Computed values

orthorhombic Zn2Au2CaSr (Pmc21), 1/1 SL
functional: GGA-PBEsol
density of states within about 0.4 eV of the Fermi level: 0.553 states/eV per atom

monoclinic ordered Ti3Ta0.5Nb0.5 (P21/m), 2/2 SL
functional: PET-OMAD-S (machine-learned potential)
remark: doubtful: it relaxed to a cell whose proportions differ from the given one's by over 8%
energy of formation: 0.05 eV/atom

rhombohedral NbS2 (R-3m)
functional: r2SCAN+D3(BJ)
density of states within about 0.4 eV of the Fermi level: 0.517 states/eV per atom

InCrFCl2 (P4/mmm)
functional: GGA-PBEsol
elastic constant C13: 32.66 GPa
elastic constant C33: 138.8 GPa
elastic constant C44: 20.26 GPa
largest spin moment on one atom: 3.429 μB
Poisson's ratio (Hill average): 0.313
longitudinal speed of sound in a polycrystal: 4.431 km/s

cubic Ru3V (Pm-3m)
functional: SOGGA
volume: 13.2 Å³/atom

monoclinic CuMgAg2Sc4 (C2/m), 2/2 SL
functional: r2SCAN meta-GGA
density of states within about 0.4 eV of the Fermi level: 0.798 states/eV per atom

cubic Mo2Ta (Fd-3m)
functional: HISS
density of states within about 0.4 eV of the Fermi level: 0.625 states/eV per atom

U2CuAuSn2 (P-6m2), 1 + 1 superlattice
functional: MACE-MPA-0 (machine-learned potential)
bulk modulus: 95 GPa

SrCaMgGa7 (Pmm2), 1 + 1 superlattice
functional: GGA-PBEsol
density of states within about 0.4 eV of the Fermi level: 0.257 states/eV per atom

tetragonal HfCo2Si2 (I4/mmm)
functional: r2SCAN meta-GGA
volume: 13.0 Å³/atom

monoclinic NbMgCaN3 (C2)
functional: PET-MAD-S 1.6 (machine-learned potential)
energy of formation: -1.28 eV/atom

tetragonal CaSrNa2Sb2 (P-4m2), 1/1 SL
functional: M05
calculated band gap: 3.38 eV

monoclinic ordered TiSi0.5Ge0.5 (P21/c), 2/2 SL
functional: r2SCAN meta-GGA
density of states within about 0.4 eV of the Fermi level: 0.391 states/eV per atom

orthorhombic GaRuSc (Imma)
functional: r2SCAN meta-GGA
volume: 16.4 Å³/atom

tetragonal Al2CuLiSe2S2 (P-4), 2/2 SL
functional: PET-OMat-S (machine-learned potential)
bulk modulus: 55 GPa

tetragonal ZnMnZr2 (P4/mmm)
functional: LAK
calculated band gap: 0.00 eV

orthorhombic CuAg (Cmmm)
functional: GGA-PBEsol
lattice constant a: 5.659 Å
lattice constant b: 14.21 Å
lattice constant c: 2.797 Å
density: 10.13 g/cm³
mean distance to the nearest neighbour: 2.570 Å
mean distance from Cu to its 11 nearest neighbours: 2.633 Å
measured: CuAg (amorphous): density 9.75 g/cm³ (metallic glass)

tetragonal B2AsP (P-4m2), 1/1 SL
functional: DFT-LDA
hole mass (harmonic mean over directions): 0.254 m_e
median energy of the optical transitions: 5.785 eV

Ta8MnFeP2 (P4/m), 2 + 2 superlattice
functional: GGA-PBEsol
energy of formation: -0.43 eV/atom

Mg2Zn2S2SeTe (Pm), 2 + 2 superlattice
functional: GGA-PBEsol
volume: 23.8 Å³/atom

BiSeCl (P63mc)
functional: PET-OMat-S+D3(BJ) (machine-learned potential)
elastic constant C44: 8.96 GPa
Poisson's ratio (Hill average): 0.286

rhombohedral In2Se (R-3m)
functional: optB86b-vdW
calculated band gap: 0.00 eV

trigonal Ba3STe2 (P-3m1)
functional: GLLB-SC
calculated band gap: 3.28 eV

tetragonal WMoB2O8 (P-4), 2/2 SL
functional: GGA-PBEsol
volume: 16.1 Å³/atom

hexagonal Ni2YSb (P63/mmc)
functional: SCAN
density of states within about 0.4 eV of the Fermi level: 0.603 states/eV per atom

monoclinic WMoCa2O8 (P2/c), 2/2 SL
functional: PET-OMat-S (machine-learned potential)
bulk modulus: 73 GPa

tetragonal AlAuHf2 (I4/mmm)
functional: rVV10
remark: doubtful: it includes the strain energy of another functional's geometry
energy of formation: -0.37 eV/atom

orthorhombic AlAuPt (Cmmm), 1/1 SL
functional: r2SCAN+SOC
density of states within about 0.4 eV of the Fermi level: 0.315 states/eV per atom

tetragonal Mo2Ti2GeSi (P4mm)
functional: HSE06 hybrid DFT
remark: doubtful: it includes the strain energy of another functional's geometry
energy of formation: -0.27 eV/atom

tetragonal U2SbAsSe2 (P-4m2), 1/1 SL
functional: HSE06 hybrid DFT
calculated band gap: 0.00 eV

ZnCoPd6 (P-6m2), 1 + 1 superlattice
functional: GGA-PBEsol
density: 11.32 g/cm³
mean distance to the nearest neighbour: 2.678 Å
lattice constant a: 5.403 Å
lattice constant c: 4.426 Å
mean distance from Zn to its 12 nearest neighbours: 2.703 Å
mean distance from Co to its 12 nearest neighbours: 2.697 Å

orthorhombic PdCoB2 (Pmc21), 1/1 SL
functional: GGA-PBEsol
energy of formation: -0.18 eV/atom